Calculated properties

| crystal | space group | theory | result |
|---|---|---|---|
| copper(II) oxide | P4_2/mmc | PBEsol+DMFT | computed band gap 2.55 eV |
| CsHfSb | P4/nmm | r²SCAN+rVV10 | density of states within about 0.2 eV of the Fermi level 0.976 states/eV per atom |